Calculated properties

| crystal | space group | case | functional | remark | result |
|---|---|---|---|---|---|
| TaPd7 | C2/m | - | v2-sregTM | - | density of states within about 0.4 eV of the Fermi level 0.591 states/eV per atom |
| cubic pyrochlore Ca₂Ta₂O₇ | - | point defect S_O (next to 2 Ta), 1 out of 28 | PBEsol | - | calculated widest gap near the Fermi level 1.874 eV; calculated gap between filled and empty levels 1.874 eV |
| Sc₂SSe₂ | Immm | point defect As_Se, 6.25% As-doped | r²SCAN | - | lattice constant a 3.710 Å; lattice constant b 5.400 Å; lattice constant c 11.57 Å; change in volume per atom -0.059 % |
| Ca₂ScAg₃ | P4/mmm | point defect In_Ag (14-fold site), 1 out of 12 | r²SCAN | - | lattice constant a 3.557 Å; lattice constant c 11.10 Å; mean distance from the doped site to its 14 nearest neighbours 3.431 Å; change in volume per atom 1.172 % |
| LaAg₄Sn | F4̄3m | - | PBEsol | - | formation energy -0.3 eV per atom |
| La₂AuCu₂ | P4/mbm | - | WC | - | density of states within about 0.4 eV of the Fermi level 0.768 states/eV per atom |
| Hf4CN3 | P-3m1 | (10-10) surface, 8.2 Å film | PBEsol | - | work function 3.5 eV |
| hexagonal perovskite Ba₃LaRu₂O₉ | - | point defect N_O (6-fold site), 1 out of 18 | PBEsol+DMFT | - | largest lasting moment of a d shell in the paramagnet 1.995 μB; largest instantaneous moment of a d shell 2.417 μB |
| KIrS2 | P-3m1 | - | PBEsol | - | elastic Debye temperature 317.6 K |
| tetragonal U₃Si(101) surface | - | slab thickness = 4.8 Å | HSE06 | - | work function 3.6 eV |
| Y₅SiSe₅(100) surface | C2/m | slab thickness = 12.1 Å | HSE06 | doubtful: it includes the strain energy of another functional's geometry | surface energy 1.2 J/m² |
| Sc6MoAs2 | P-62m | Lu substituting for Sc (12-fold site), 1 in 18 | r²SCAN+rVV10 | doubtful: it includes the strain energy of another functional's geometry | substitution energy 0.4 eV |